Computed values

compound, space group, method, alloy formation enthalpy from the P-1 parent compounds In2PO5 and Al2PO5 [meV per atom]
ordered Al1.5In0.5PO5, P1, r2SCAN, -124.2